Task: estimate the HSEsol result for KAuCl3 in I4/mmm, tetragonal.
Answer: net moment 0.00 μB per atom

Task: estimate the r²SCAN+U result for MnVF6 in R-3.
Answer: net moment 0.00 μB per atom

Q: What does r²SCAN+U give for Cs3Bi2Mn2O9 in R32, rhombohedral?
A: The net moment is 0.00 μB per atom.

Q: What does PBE give for Sr2AuAs in Fm-3m, cubic?
A: The net moment is 0.00 μB per atom.

Q: What does r2SCAN give for CsBa2NpO6 in P21, monoclinic?
A: The net moment is 0.00 μB per atom.

Task: estimate the r²SCAN+U result for CdZnV4O8 in I-4, tetragonal.
Answer: net moment 0.00 μB per atom

Q: What does r2SCAN give for Na5Au4O8F in C2/m, monoclinic?
A: The net moment is 0.00 μB per atom.

Task: estimate the r²SCAN+rVV10 result for KCaInSb2 in Cmme.
Answer: net moment 0.00 μB per atom

Q: What does r²SCAN+rVV10 give for potassium thioarsenite (K3AsS3) in P213, cubic?
A: The net moment is 0.00 μB per atom.

Q: What does r²SCANh give for Pb2YF7 in C2/c, monoclinic?
A: The net moment is 0.00 μB per atom.

Q: What does r²SCAN+rVV10 give for Cs2MoI3Br3 in Amm2, orthorhombic?
A: The net moment is 0.00 μB per atom.

Q: What does r²SCAN+U give for Rb5Co2F12 in P4/m (remark: the magnetic order is undecided)?
A: The net moment is 0.05 μB per atom.

Task: estimate the r2SCAN result for Sr2ZnGe2O7 in P-421m.
Answer: net moment 0.00 μB per atom

Task: estimate the r2SCAN result for ZnIrF7 in P-1, triclinic (remark: the magnetic order is undecided).
Answer: net moment 0.00 μB per atom

Task: estimate the r2SCAN result for Mg3Ni2Sb in Fd-3m, cubic.
Answer: net moment 0.00 μB per atom

Q: What does r2SCAN give for Na2LiBO3 in P-1, triclinic?
A: The net moment is 0.00 μB per atom.

Q: What does r²SCAN+rVV10 give for Tl2Ni3F8 in R-3m, rhombohedral?
A: The net moment is 0.46 μB per atom.

Q: What does HSE06 give for Li2BO2F in Pmc21, orthorhombic?
A: The net moment is 0.00 μB per atom.

Q: What does r2SCAN give for Zn3H2Cl4 in C2, monoclinic?
A: The net moment is 0.00 μB per atom.

Task: estimate the r²SCAN+U result for LaYMn2O6 in R3, rhombohedral.
Answer: net moment 0.80 μB per atom

Task: estimate the r2SCAN result for Tl3Bi2Mn2Br13 in P1, triclinic.
Answer: net moment 0.00 μB per atom

Q: What does r2SCAN give for LiSc5S8 in P-1, triclinic?
A: The net moment is 0.00 μB per atom.

Q: What does r²SCAN+rVV10 give for LaNi2SbO6 in P63/m?
A: The net moment is 0.00 μB per atom.

Task: estimate the r²SCAN+U result for V2OF3 in Amm2, orthorhombic.
Answer: net moment 0.83 μB per atom